{"compound": "wurtzite GaN", "space_group": "P63mc", "system": "Be on Ga's site next to a vacancy of N, net spin 1 μB at charge +1 and 0 μB at charge 0", "method": "HISS", "remark": "one charge is never the lowest (negative U); from an extrapolated curve; such barriers missed their lab check, and real ones can be far lower", "classical hole trapping barrier from configuration-coordinate potential energy curves, defect charge 0 before capture [eV]": 0.04}
{"compound": "alpha-quartz SiO2", "space_group": "P3221", "system": "Tc on Si's site, net spin 4 μB at charge -1 and 3 μB at charge -2", "method": "r2SCAN meta-GGA", "remark": "such barriers missed their lab check, and real ones can be far lower", "classical barrier for electron capture at charge state -1 (configuration-coordinate diagram) [eV]": 0.11, "Marcus barrier for electron capture in charge state -1 [eV]": 0.11}
{"compound": "4H-SiC", "space_group": "P6_3mc", "system": "Zn_{Si} center, Si(h) site, total magnetization 1 μ_B (q = -1) and 0 μ_B (q = -2)", "method": "HSE06 hybrid DFT", "remark": "from an extrapolated curve; such barriers missed their lab check, and real ones can be far lower", "classical hole trapping barrier from configuration-coordinate potential energy curves, defect charge -2 before capture [eV]": 0.85}
{"compound": "diamond-cubic Ge", "space_group": "Fd-3m", "system": "As on Ge's site next to P on Ge's site, net spin 0 μB at charge +2 and 1 μB at charge +1", "method": "HISS", "remark": "the pair isn't bound at some charges; such barriers missed their lab check, and real ones can be far lower", "classical hole trapping barrier from configuration-coordinate potential energy curves, defect charge +1 before capture [eV]": 0.00}
{"compound": "c-In2O3", "system": "V_{In}-Mo_{In} complex, on In bonded to 6 O at 2.19 Å on average and In bonded to 6 O at 2.19 Å on average, magnetization 1 μB per cell at charge +3 and 0 μB per cell at charge +2", "method": "HSE06 hybrid DFT", "remark": "one charge is never the lowest (negative U); a lower electronic state was found; the host also self-traps holes; such barriers missed their lab check, and real ones can be far lower", "classical hole trapping barrier from configuration-coordinate potential energy curves, defect charge +2 before capture [eV]": 0.00, "Marcus activation energy for hole capture by the defect in charge state +2 [eV]": 0.00}
{"compound": "β-Ga2O3", "system": "H_{i}-V_{Ga} complex, at the Ga site with 4 O neighbors (average distance 1.84 Å), spin moment 2 μB in the +2 charge state and 1 μB in the +1 charge state", "method": "r2SCAN meta-GGA", "remark": "the same atoms are lower as another defect; one vibration describes it poorly; from an extrapolated curve; such barriers missed their lab check, and real ones can be far lower", "classical barrier for electron capture at charge state +2 (configuration-coordinate diagram) [eV]": 0.07, "Marcus barrier for electron capture in charge state +2 [eV]": 0.19}
{"compound": "diamond cubic Si", "space_group": "Fd-3m", "system": "Mn_{i}-Au_{Si} complex, total spin moment of 3 μB in the +1 charge state and 4 μB in the 0 charge state", "method": "HSE06 hybrid DFT", "remark": "may be a broken-symmetry spin state; from an extrapolated curve; such barriers missed their lab check, and real ones can be far lower", "classical barrier for electron capture at charge state +1 (configuration-coordinate diagram) [eV]": 0.96, "classical hole trapping barrier from configuration-coordinate potential energy curves, defect charge 0 before capture [eV]": 0.38}
{"compound": "anatase TiO2", "system": "N_{O} center, total spin moment of 0 μB in the +5 charge state and 1 μB in the +4 charge state", "method": "HISS", "remark": "it has rearranged away from the named sites; one charge is never the lowest (negative U); an unsure charge correction; the host also self-traps holes; such barriers missed their lab check, and real ones can be far lower", "classical hole trapping barrier from configuration-coordinate potential energy curves, defect charge +4 before capture [eV]": 0.15, "Marcus activation energy for hole capture by the defect in charge state +4 [eV]": 0.14}
{"compound": "alpha-Al2O3", "space_group": "R-3c", "system": "Mn on Al's site, net spin 4 μB at charge 0 and 5 μB at charge -1", "method": "HISS", "remark": "the carrier changes its orbital on the way; from an extrapolated curve; such barriers missed their lab check, and real ones can be far lower", "classical hole trapping barrier from configuration-coordinate potential energy curves, defect charge -1 before capture [eV]": 0.84}
{"compound": "HfZrO4", "space_group": "Pc", "system": "interstitial N, net spin 0 μB at charge +5 and 1 μB at charge +4, in a metastable form at charge +5", "method": "DD-r²SCAN", "remark": "a lower electronic state was found; one charge is never the lowest (negative U); an unsure charge correction; the carrier changes its orbital on the way; a lower structure may be missing; the host also self-traps holes; such barriers missed their lab check, and real ones can be far lower", "classical hole trapping barrier from configuration-coordinate potential energy curves, defect charge +4 before capture [eV]": 0.26, "Marcus activation energy for hole capture by the defect in charge state +4 [eV]": 0.20}
{"compound": "zinc-blende GaSb", "space_group": "F-43m", "system": "O_{Sb} center, net spin moment: 1 μB for charge 0, 0 μB for charge -1, metastable defect configuration for charge -1", "method": "DD-r²SCAN", "remark": "one charge is never the lowest (negative U); from an extrapolated curve; such barriers missed their lab check, and real ones can be far lower", "classical hole trapping barrier from configuration-coordinate potential energy curves, defect charge -1 before capture [eV]": 0.04}
{"compound": "zinc-blende GaAs", "space_group": "F-43m", "system": "V_{As}-Sn_{Ga} complex, net spin moment: 1 μB for charge +1, 0 μB for charge 0, metastable defect configuration for charge +1", "method": "DD-r²SCAN", "remark": "one charge is never the lowest (negative U); one vibration describes it poorly; from an extrapolated curve; such barriers missed their lab check, and real ones can be far lower", "classical hole trapping barrier from configuration-coordinate potential energy curves, defect charge 0 before capture [eV]": 0.01}
{"compound": "MgO (magnesium oxide)", "space_group": "Fm-3m", "system": "Co_{Mg} center, total spin moment of 1 μB in the +2 charge state and 0 μB in the +1 charge state", "method": "DD-r²SCAN", "remark": "the spin is unsure; a lower electronic state was found; such barriers missed their lab check, and real ones can be far lower", "classical hole trapping barrier from configuration-coordinate potential energy curves, defect charge +1 before capture [eV]": 0.02, "Marcus activation energy for hole capture by the defect in charge state +1 [eV]": 0.01}
{"compound": "wurtzite ZnO", "space_group": "P63mc", "system": "N on O's site next to a vacancy of Zn, net spin 0 μB at charge +3 and 1 μB at charge +2, in a metastable form at charge +2", "method": "HISS", "remark": "it has rearranged away from the named sites; the same atoms are lower as another defect; one charge is never the lowest (negative U); from an extrapolated curve; such barriers missed their lab check, and real ones can be far lower", "classical barrier for electron capture at charge state +3 (configuration-coordinate diagram) [eV]": 0.00, "Marcus barrier for electron capture in charge state +3 [eV]": 0.00, "Marcus activation energy for hole capture by the defect in charge state +2 [eV]": 0.00}
{"compound": "monoclinic ZrO2", "space_group": "P21/c", "system": "Ba on Zr's site, net spin 1 μB at charge +1 and 0 μB at charge 0", "method": "HISS", "remark": "the same atoms are lower as another defect; such barriers missed their lab check, and real ones can be far lower", "classical barrier for electron capture at charge state +1 (configuration-coordinate diagram) [eV]": 2.07, "Marcus barrier for electron capture in charge state +1 [eV]": 2.12}
{"compound": "rhombohedral LaAlO3", "space_group": "R-3c", "system": "Mg on Al's site, net spin 2 μB at charge +1 and 1 μB at charge 0", "method": "DD-r²SCAN", "remark": "from an extrapolated curve; such barriers missed their lab check, and real ones can be far lower", "classical hole trapping barrier from configuration-coordinate potential energy curves, defect charge 0 before capture [eV]": 0.02, "Marcus activation energy for hole capture by the defect in charge state 0 [eV]": 0.06}
{"compound": "monoclinic HfO2", "space_group": "P2_1/c", "system": "Li_{i}-Sr_{Hf} complex, net spin moment: 1 μB for charge 0, 0 μB for charge -1, metastable defect configuration for charge -1", "method": "HSE06 hybrid DFT", "remark": "one charge is never the lowest (negative U); the host also self-traps holes; from an extrapolated curve; such barriers missed their lab check, and real ones can be far lower", "classical hole trapping barrier from configuration-coordinate potential energy curves, defect charge -1 before capture [eV]": 0.03, "Marcus activation energy for hole capture by the defect in charge state -1 [eV]": 0.04}
{"compound": "wurtzite AlN", "space_group": "P6_3mc", "system": "Li_{Al} center, total spin moment of 1 μB in the -1 charge state and 0 μB in the -2 charge state", "method": "HSE06 hybrid DFT", "remark": "from an extrapolated curve; such barriers missed their lab check, and real ones can be far lower", "classical hole trapping barrier from configuration-coordinate potential energy curves, defect charge -2 before capture [eV]": 0.63}
{"compound": "cubic InP", "space_group": "F-43m", "system": "Cu_{In} center, total spin moment of 1 μB in the -1 charge state and 0 μB in the -2 charge state", "method": "DD-r²SCAN", "remark": "from an extrapolated curve; such barriers missed their lab check, and real ones can be far lower", "classical hole trapping barrier from configuration-coordinate potential energy curves, defect charge -2 before capture [eV]": 0.97}
{"compound": "zinc-blende GaP", "space_group": "F-43m", "system": "Ti on Ga's site, net spin 1 μB at charge 0 and 2 μB at charge -1", "method": "r2SCAN meta-GGA", "remark": "such barriers missed their lab check, and real ones can be far lower", "classical barrier for electron capture at charge state 0 (configuration-coordinate diagram) [eV]": 0.78, "Marcus barrier for electron capture in charge state 0 [eV]": 0.75}
{"compound": "InGaZnO4 (indium gallium zinc oxide)", "space_group": "P2/m", "system": "V_{Zn}-N_{O} complex, cation-ordered structure, O site coordinated by 2 Ga + 2 Zn (mean distance 1.99 Å), total magnetic moment 2 μB for q = +1 and 1 μB for q = 0", "method": "HISS", "remark": "one charge is never the lowest (negative U); such barriers missed their lab check, and real ones can be far lower", "classical barrier for electron capture at charge state +1 (configuration-coordinate diagram) [eV]": 0.03, "Marcus barrier for electron capture in charge state +1 [eV]": 0.03, "classical hole trapping barrier from configuration-coordinate potential energy curves, defect charge 0 before capture [eV]": 0.39, "Marcus activation energy for hole capture by the defect in charge state 0 [eV]": 0.28}
{"compound": "rutile GeO2", "space_group": "P42/mnm", "system": "Co on Ge's site, net spin 2 μB at charge -1 and 3 μB at charge -2, in a metastable form at charge -1", "method": "HSE06 hybrid DFT", "remark": "a lower electronic state was found; such barriers missed their lab check, and real ones can be far lower", "classical barrier for electron capture at charge state -1 (configuration-coordinate diagram) [eV]": 0.00, "Marcus barrier for electron capture in charge state -1 [eV]": 0.00, "Marcus activation energy for hole capture by the defect in charge state -2 [eV]": 0.59}